PtNiCu6 (C2/m) was studied in MACE-MPA-0 (machine-learned potential), where its bulk elastic modulus equals 152 GPa.
Within HSE, WSe3 (P21/m) is found to have an electronic density of states near the Fermi level (within about 0.4 eV) of 0.279 states/eV per atom.
Within r²SCAN, Co substituting for Pd (CoPd) (site 2 of 4) in Pd9AgSn2 (P4/mmm) (site fraction 1/18) is found to have an electronic density of states near the Fermi level (within about 0.4 eV) of 0.670 states/eV per atom, a spin polarization near EF of -6.37 % and a largest single-site spin moment (m_max) of 1.994 Bohr magnetons.
Within HSE, As substituting for O (1-fold site) in a sheet of ZrW2O8 (1 in 24) (remark: doubtful) is found to have an ionization energy of 7.11 eV.
AlGa3P2Sb2 (Pm) was studied in PET-OMAD-S (machine-learned potential), where its longitudinal acoustic velocity (polycrystalline average) equals 4.773 km/s, its S-wave velocity of the polycrystalline material equals 2.676 km/s and its Debye temperature from elastic constants equals 307.6 K.
Within r2SCAN+rVV10, Cd substituting for Al (CdAl) in Mg3Ag4Al (R-3m) (site fraction 1/4) is found to have a substitutional energy of 0.05 eV.
Within HSE, a (100) surface slab of Pd4AgSn (thickness: approx. 8 Å, indexing: ordered cell, substitution: Au for outermost Pd) is found to have a work function of 4.95 eV.
Within r²SCAN, S substituting for Se in SrFe2OSe2 (Pmmn) (1 in 8) (remark: not the ground state) is found to have a unit cell dimension a of 3.919 Å, a b lattice parameter of 9.508 Å, a unit cell dimension c of 6.634 Å, an average of the 3 shortest interatomic distances from the doping site of 2.368 Å and a change in cell volume per atom of -0.721 %.